Simulation summary

compound; space group; method; result
monoclinic Al₂Ga₃SbAs₄; Cm; r²SCAN+rVV10; "density-of-states mass of the electrons 0.29 mₑ; electron mass in the lightest direction 0.13 mₑ; electron mass in the heaviest direction 0.31 mₑ; electrons' distance to the next band at their edge 1.01 eV; density-of-states mass of the holes 0.77 mₑ; hole mass in the lightest direction 0.11 mₑ"
tetragonal Be₅Te₃Se₂; I4̄m2; HSE06; theoretical band gap 2.62 eV
trigonal PbSO₄; P3₂21; HSE06; theoretical band gap 6.04 eV
Ca7Hg5O6Br12; Pm; r²SCAN+rVV10; formation energy -1.82 eV per atom